First-principles data

MoAl (space group Fd-3m), (001) facet, 6.2 Å film
functional: TM
remark: doubtful: it includes the strain energy of another functional's geometry
surface energy γ: 2.67 J/m2

Ge3C2 (space group Imm2)
functional: DFT-r2SCAN
a-axis length: 3.360 Å
b-axis length: 17.06 Å
cell length c: 4.783 Å
ρ: 5.862 g/cm³
average distance from each atom to its closest neighbor: 2.033 Å
min. internuclear distance: 1.988 Å

Al4HfZr2C6 (space group R-3m), (0001) facet, 16.3 Å film
functional: DFT-r2SCAN
average DOS within approximately ±0.2 eV of the Fermi level: 0.158 states/eV per atom

VCo2Ni (space group R-3m), (0001) facet, 12.0 Å film
functional: DFT-r2SCAN
remark: doubtful
average DOS within approximately ±0.2 eV of the Fermi level: 0.678 states/eV per atom
spin polarisation in the vicinity of the Fermi level: -71.29 %
maximum local spin moment: 1.873 μ_B

Pt2PdTe6 (space group P-31m)
functional: HSE06+D3(BJ)
calculated band gap Eg: 0.00 eV

TiMoN (space group I41md), (110) surface, 5.9 Å film
functional: WC
surface energy γ: 3.07 J/m2

Mg4Au2Sn (space group R-3m)
functional: MS-PBEl
atomic volume: 20.9 Å³/atom

ordered Sn0.125Ge0.75Si0.125 (space group Cm), neutral V_Ge center (site 10 of 12), 48-atom cell, from the pure elements
functional: MACE-MPA-0 (machine-learned potential)
energy of formation: 0.46 eV

HfNb2MoC4 (space group C2/m), (010) surface, 4.7 Å film
functional: DFT-HSE06
calculated band gap Eg: 0.00 eV

Cs2Cd2SnTe4 (space group C2/m)
functional: DFT-PBEsol
lowest zone-centre optic mode frequency (negative when imaginary): 35.34 cm^-1

PbSnS2 (space group P-3m1)
functional: DFT-HSE06
remark: doubtful: it includes the strain energy of another functional's geometry
formation enthalpy: -0.46 eV per atom

ThCuAsO (space group P4/nmm)
functional: MACE-MPA-0 (machine-learned potential)
atomic volume: 16.6 Å³/atom

TaRu3Ni3Al5 (space group P4mm)
functional: DFT-PBEsol
a-axis length: 3.003 Å
cell length c: 17.25 Å

In2Ga3As3Sb2 (space group Imm2), (100) surface, 8.5 Å film
functional: r²SCAN+SOC
remark: doubtful: it includes the strain energy of another functional's geometry
surface energy γ: 0.50 J/m2

Ce2Si7 (space group Cmmm), (110) facet, 22.8 Å film
functional: DFT-HSE06
calculated band gap Eg: 0.00 eV

Sb2AsS2 (space group C2/m), Al substituting for S (3-fold site), 5% Al
functional: HSE06+D3(BJ)
average DOS within approximately ±0.4 eV of the Fermi level: 0.102 states/eV per atom